Simulation summary

SevenNet-0 (machine-learned potential) predicts that monoclinic Cu5Au5Sn2 (P21) (superlattice with 2/2 periodicity) has a shear modulus (Hill average) of 9.58 GPa, a Young's modulus (Hill average) of 27.94 GPa, a Poisson's ratio (Hill average) of 0.458, a longitudinal speed of sound in a polycrystal of 3.092 km/s, a transverse speed of sound in a polycrystal of 0.860 km/s and an elastic Debye temperature of 114.8 K.
PET-MAD-S 1.6+D3(BJ) (machine-learned potential) predicts that monoclinic Rb2Al2BiAsH2 (Pm) (superlattice with 1/1 periodicity) has a shear modulus (Hill average) of 19.57 GPa, a Young's modulus (Hill average) of 48.56 GPa, a Poisson's ratio (Hill average) of 0.241, a longitudinal speed of sound in a polycrystal of 3.712 km/s, a transverse speed of sound in a polycrystal of 2.169 km/s and an elastic Debye temperature of 243.3 K.
GGA-PBEsol gives tetragonal MnVRh2 (P4/mmm) (superlattice with 3/3 periodicity) (remark: not the ground state) a formation energy of -0.19 eV/atom.
r2SCAN+SOC gives tetragonal MoPt2 (I4/mmm) a density of states within about 0.4 eV of the Fermi level of 0.668 states/eV per atom.
GGA-PBEsol gives tetragonal TaNbPd (P4/nbm) (superlattice with 2/2 periodicity) a volume of 17.0 Å³/atom.
GGA-PBEsol predicts that RuWCo2 (Pmm2) (1 + 1 superlattice) has a volume of 12.2 Å³/atom.
AM05 predicts that B1 calcium oxide has a mean electron effective mass of 0.54 m_e. Experiment gives CaO (phase not stated) an electron mass of 0.68 m_e (700 to 800 K, polaron, Hall mobility).
r2SCAN-L predicts that tetragonal Cr4Ga (I4/m) has a volume of 11.8 Å³/atom.
GGA-PBEsol predicts that Ce2CuAgO2S2 (P-4m2) (1 + 1 superlattice) has a density of 7.005 g/cm³, a mean distance to the nearest neighbour of 2.422 Å, a lattice constant a of 3.879 Å, a lattice constant c of 8.631 Å, a mean distance from Cu to its 4 nearest neighbours of 2.532 Å and a mean distance from Ag to its 4 nearest neighbours of 2.532 Å.
r²SCAN predicts that RbKO2 (C2/m) (2 + 2 superlattice) (remark: doubtful) has a hole mass (harmonic mean over directions) of 7.428 m_e.
GGA-PBEsol gives In2Cu5Ir5 (P2/c) (2 + 2 superlattice) a density of states within about 0.4 eV of the Fermi level of 0.798 states/eV per atom.
HSE predicts that orthorhombic Co2NiCuAl2In2 (Pmm2) (superlattice with 1/1 periodicity) has a net magnetic moment of 0.34 μB/atom.
GGA-PBEsol gives tetragonal LiPdCu6 (P4/mmm) (superlattice with 1/1 periodicity) a volume of 11.8 Å³/atom.
SCAN predicts that cubic W6SnPb (Pm-3) (superlattice with 1/1 periodicity) has a reflectance at 589 nm of 54.65 %, a refractive index at 589 nm of 4.579, an extinction coefficient at 589 nm of 3.043, a refractive index at 193 nm of 1.965 and an extinction coefficient at 193 nm of 2.520.
GGA-PBEsol predicts that tetragonal MnNi4Cu3 (P4/mmm) has a density of 9.172 g/cm³, a mean distance to the nearest neighbour of 2.468 Å, a lattice constant a of 3.552 Å, a lattice constant c of 6.891 Å and a mean distance from Ni to its 8 nearest neighbours of 2.474 Å.
GGA-PBEsol predicts that C15 TaV2 (Fd-3m) has a bulk modulus of 212 GPa. As measured, it has a bulk modulus of 194 GPa (C15, 298 K).
GGA-PBEsol gives orthorhombic Ni2CuSn (Amm2) a formation energy of -0.16 eV/atom.
r²SCAN predicts that monoclinic Hf2CuPd (P21/m) (superlattice with 4/4 periodicity) has a density of states within about 0.4 eV of the Fermi level of 0.577 states/eV per atom.
DFT-LDA gives tetragonal ordered HgSe0.5S0.5 (P-4m2) (superlattice with 1/1 periodicity) a volume of 26.3 Å³/atom.
GGA-PBEsol gives tetragonal TiNbAl2 (P4/mmm) (superlattice with 3/3 periodicity) (remark: doubtful) a shear modulus (Hill average) of 71.57 GPa, a Young's modulus (Hill average) of 183.1 GPa, a Poisson's ratio (Hill average) of 0.279, a longitudinal speed of sound in a polycrystal of 6.816 km/s, a transverse speed of sound in a polycrystal of 3.775 km/s and an elastic Debye temperature of 495.9 K.
PET-OMAD-S (machine-learned potential) gives monoclinic ordered Ti3Ta0.5Nb0.5 (P21/m) (superlattice with 2/2 periodicity) (remark: doubtful: it relaxed to a cell whose proportions differ from the given one's by over 8%) a bulk modulus of 124 GPa.
HSE predicts that hexagonal CaAuBi (P63mc) has a computed band gap of 0.00 eV.
DFT-LDA predicts that hexagonal niobium ditelluride (NbTe2) (P-6m2) (remark: doubtful: it includes the strain energy of another functional's geometry) has a formation energy of -0.46 eV/atom.
mBEEF gives monoclinic AgPtCu2 (P2/m) (superlattice with 3/3 periodicity) a density of states within about 0.4 eV of the Fermi level of 0.342 states/eV per atom.